First-principles data

According to LAK on r2SCAN geometries, an O atom (neighbours Ga at 1.84 Å (which has 4 O), Ga at 1.85 Å (4 O), In at 2.16 Å (5 O); 2.94 Å from the defect) at an O vacancy (charge 0; the missing O was bonded to 2 Ga and 1 Zn; nearest metals Zn at 1.4 Å, Ga at 1.7 Å, Ga at 2.8 Å, Ga at 3.6 Å and In at 3.7 Å) in low-density non-crystalline InGaZnO4 (mass density 5.24 g/cm³) (remark: such values missed their lab check; a learned potential made the glass) has a ¹⁷O QCC (C_Q) of 5.30 MHz and an EFG asymmetry parameter η of 0.44.